| Crystal | Case | Theory | Remark | Total energy minus the combined energy of 0.75 CaTiO3 and 0.25 KTaO3, each in the perovskite structure [meV per formula unit] |
|---|---|---|---|---|
| CaTiO3 perovskite with 2 Ca→K and 2 Ti→Ta substitutions per 8 formula units | disorder modeled by one quasirandom supercell at zero stress | LDA | not checked against measurements; the perovskite cell's tilts and polarity may come from its cation order | 125.9 |